Cd$_3$In$_2$GaAs$_3$S$_3$ (space group Cm, #8) was studied in MACE-MPA-0 (machine-learned potential), where its energy of formation equals -0.45 eV per atom.
Within PBEsol, La$_2$PtCu (space group Amm2, #38) is found to have an energy of formation of -0.63 eV per atom.